First-principles data

Q: What does DFT-PBEsol give for silver indium telluride (R-3m) (using the AgBiTe2 cell parameters)?
A: The mean nearest-neighbor separation is 3.017 Å and the average nearest-neighbor distance at the 6-coordinate In site is 3.096 Å.

Q: What does DFT-r2SCAN give for TaNbCo4Al6 (I4/mmm) (+1% biaxial strain in the (100) plane, other dimensions held)?
A: The mean nearest-neighbor separation is 2.519 Å, the shortest Co–neighbor distance in the first coordination shell is 2.450 Å and the distance from Co to its farthest first-shell neighbor is 2.482 Å.

Task: estimate the DFT-r2SCAN result for Sr3La4O9 (R32) (using the Ba3La4O9 cell parameters).
Answer: mean nearest-neighbor separation 2.401 Å and mean radius of the first coordination shell around the strontium site 2.659 Å

Q: What does DFT-r2SCAN give for ruthenium(IV) oxide (P42/mnm) ([100]–[001] shear strain: +2.25%)?
A: The mean nearest-neighbor separation is 1.935 Å, the shortest O–neighbor distance in the first coordination shell is 1.935 Å and the distance from O to its farthest first-shell neighbor is 1.990 Å.

Task: estimate the DFT-r2SCAN result for Ga2AlPSb2 (Imm2) (using the Ga2AlPAs2 cell parameters).
Answer: mean nearest-neighbor separation 2.393 Å and average nearest-neighbor distance at the 4-coordinate Sb site 2.489 Å

Q: What does DFT-r2SCAN give for ceria (CeO2) (Fm-3m) (+4.5% shear strain between [001] and [110])?
A: The mean nearest-neighbor separation is 2.310 Å, the shortest Ce–neighbor distance in the first coordination shell is 2.310 Å and the distance from Ce to its farthest first-shell neighbor is 2.401 Å.

Q: What does DFT-r2SCAN give for Sn3SSe2 (C2/c) (using the Pb3SSe2 cell parameters)?
A: The mean nearest-neighbor separation is 2.887 Å and the average nearest-neighbor distance at the 6-coordinate Sn site is 3.061 Å.

Task: estimate the DFT-HSE06 result for Cs2MgCl4 (I4/mmm) (on the lattice of Cs2CdCl4).
Answer: mean nearest-neighbor separation 2.832 Å and average nearest-neighbor distance at the 6-coordinate Mg site 2.594 Å